{"formula": "CaCu2Zn3", "sg": "P6/mmm", "case": "Ta substituting for Ca, 1 in 6", "xc": "r²SCAN+SOC", "density of states within about 0.4 eV of the Fermi level [states/eV per atom]": 0.405}
{"formula": "Au3 Cu2", "sg": "I4/mmm, No. 139", "case": "Pt-on-Cu substitution (PtCu), 1/10 substitution", "xc": "r²SCAN+rVV10", "remark": "doubtful: it includes the strain energy of another functional's geometry", "substitution energy [eV]": 0.10}
{"formula": "Nb2Rh2In", "sg": "I4/mmm", "xc": "OFR2", "remark": "doubtful: the average over energy may be far from the value at the Fermi level itself, and can even change the other way", "density of states within about 0.4 eV of the Fermi level [states/eV per atom]": 0.818}
{"formula": "ordered Sr0.75Ca0.25S", "sg": "P4/mmm, No. 123", "case": "P-on-S substitution (PS) (next to 6 Sr), 1/16 substitution", "xc": "DD-r²SCANH", "remark": "doubtful: the run may have ended in a false, metastable or unconverged electronic or spin state", "calculated widest gap near the Fermi level [eV]": 2.423, "calculated gap between filled and empty levels [eV]": 0.000}
{"formula": "ScBiRu2O6", "sg": "R3", "case": "Hf substituting for Sc, 1 in 4", "xc": "BLYP", "remark": "doubtful: the average over energy may be far from the value at the Fermi level itself, and can even change the other way", "density of states within about 0.4 eV of the Fermi level [states/eV per atom]": 0.595}
{"formula": "La2 P1 Pd2 Pt6", "sg": "Cm, No. 8", "case": "neutral vacancy on the Pt sublattice (VPt) (8-fold site), pure-element reservoirs, 33-atom supercell", "xc": "PET-OMat-S (machine-learned potential)", "defect formation energy [eV]": 1.76}
{"formula": "Al1 Mg2 Rh2", "sg": "P4/mbm, No. 127", "case": "(100) slab, 6.3 Å thin film", "xc": "r²SCAN", "density of states within about 0.2 eV of the Fermi level [states/eV per atom]": 0.424}
{"formula": "B4 La3", "sg": "Immm, No. 71", "case": "neutral vacancy on the B sublattice (VB) (site 2 of 2), supercell size: 35 atoms, chemical potential limit: B-rich", "xc": "r²SCAN", "defect formation energy [eV]": 3.03}
{"formula": "Y4PSe2S", "sg": "P2/m", "case": "Br substituting for S, 1 in 4", "xc": "LDA", "density of states within about 0.4 eV of the Fermi level [states/eV per atom]": 0.401}
{"formula": "Al8PAs5Sb2", "sg": "Cm", "case": "Mg substituting for Al (site 3 of 8), 1 in 24", "xc": "MACE-MPA-0 (machine-learned potential)", "substitution energy [eV]": 0.46}
{"formula": "Ge2 Si3 Sn1", "sg": "Cm, No. 8", "case": "As-on-Ge substitution (AsGe) (next to 1 Ge, 1 Si and 2 Sn), 1/12 substitution", "xc": "r²SCAN", "lattice constant a [Å]": 13.37, "lattice constant b [Å]": 4.012, "lattice constant c [Å]": 5.723, "mean distance from the doped site to its 4 nearest neighbours [Å]": 2.561, "change in volume per atom [%]": -0.061}
{"formula": "ordered Mg0.5Cd0.5S", "case": "(010)-oriented film, t ≈ 13 Å, outermost Mg atoms replaced with Hg", "xc": "PBEsol+D3(BJ)", "remark": "doubtful", "work function [eV]": 5.00}
{"formula": "TiVC", "sg": "I-4m2", "case": "(100) surface, 6.2 Å film", "xc": "r²SCAN+rVV10", "work function [eV]": 3.85}
{"formula": "Ag1 S4 Sr1 Ta1", "sg": "P21/m, No. 11", "xc": "PBEsol", "hole mass (harmonic mean over directions) [m_e]": 1.137}
{"formula": "ordered In0.8Al0.2As", "sg": "I-4, No. 82", "case": "(100) slab, 14.2 Å thin film", "xc": "HSE06", "calculated band gap [eV]": 1.42}
{"formula": "C1 Hf2 Sb1", "sg": "R-3m, No. 166", "case": "(11-20) slab, 10.1 Å thin film", "xc": "r²SCAN+rVV10", "calculated band gap [eV]": 0.00}
{"formula": "Cd1 In2 O4", "sg": "I41/amd, No. 141", "case": "Co-on-Cd substitution (CoCd), 1/4 substitution", "xc": "r²SCAN+rVV10", "substitution energy [eV]": 0.85}
{"formula": "ordered CdS0.2Te0.6Se0.2", "sg": "Cm, No. 8", "xc": "r²SCAN", "energy of formation [eV per atom]": -0.48}
{"formula": "NiBiTe", "sg": "Pmn21", "xc": "PBEsol", "remark": "without LO-TO splitting", "top optical phonon [cm⁻¹]": 210}
{"formula": "Bi1 O6 Ru2", "sg": "P-31m, No. 162", "case": "(11-20) slab, 7.8 Å thin film", "xc": "BLYP", "remark": "doubtful: it includes the strain energy of another functional's geometry", "surface energy [J/m²]": 0.94}
{"formula": "ordered GeS0.4Se0.4Te0.2", "sg": "Cm, No. 8", "xc": "SG4", "remark": "doubtful: it includes the strain energy of another functional's geometry", "energy of formation [eV per atom]": -0.20}
{"formula": "Ag3 As1 O4", "sg": "P-43n, No. 218", "case": "Hg-on-Ag substitution (HgAg), with 16.7% mercury", "xc": "r²SCAN", "lattice constant a [Å]": 6.189, "mean distance from the doped site to its 4 nearest neighbours [Å]": 2.446, "change in volume per atom [%]": 2.424}
{"formula": "At2 Br1", "case": "I-on-Br substitution (IBr) in a sheet, 1/12 substitution", "xc": "r²SCAN", "remark": "doubtful", "ionization potential [eV]": 6.17}
{"formula": "Cr1 Nb1 Pt14", "sg": "P-1, No. 2", "xc": "PBEsol", "energy of formation [eV per atom]": -0.25}
{"formula": "Ni1 O5 Ti2", "sg": "Cmcm, No. 63", "case": "(001) slab, 4.9 Å thin film", "xc": "r²SCAN", "surface energy [J/m²]": 1.52}
{"formula": "ordered Ta0.375Nb0.625Co", "sg": "Cm, No. 8", "xc": "r²SCAN", "density of states within about 0.4 eV of the Fermi level [states/eV per atom]": 0.650, "energy of mixing from TaCo and NbCo in the Cmcm structure [meV/atom]": 0.563}
{"formula": "Al3 Cu2 Hf2 Ni1 Sc1", "sg": "Amm2, No. 38", "case": "(010) slab, 5.6 Å thin film", "xc": "PBEsol", "surface energy [J/m²]": 2.32}
{"formula": "Mg1 Nb2 O6", "sg": "P21/c, No. 14", "case": "neutral interstitial O (O(i)), pure-element reservoirs, 36-atom supercell", "xc": "HSE06", "remark": "doubtful: it includes the strain energy of another functional's geometry", "defect formation energy [eV]": 1.77}
{"formula": "Ga2 Ni1 Sc1", "sg": "Cmcm, No. 63", "case": "(001) slab, 6.4 Å thin film", "xc": "PBEsol", "density of states within about 0.2 eV of the Fermi level [states/eV per atom]": 0.792}
{"formula": "Al3 Au1 Hf3 Ni1 Pd1", "sg": "P3, No. 143", "case": "neutral antisite Au on the Al sublattice (AuAl), pure-element reservoirs, 27-atom supercell", "xc": "PBEsol", "defect formation energy [eV]": 0.28}
{"formula": "Li2Y2IBr7", "sg": "Cm", "xc": "LDA", "remark": "doubtful: it includes the strain energy of another functional's geometry", "energy of mixing from LiYI4 and LiYBr4 in the P2/m structure [meV/atom]": 3.629}
{"formula": "ordered Sn0.5Ge0.5Se0.5Te0.5", "sg": "Cc, No. 9", "case": "(010) slab, 4.2 Å thin film", "xc": "PBEsol", "electron affinity [eV]": 3.97}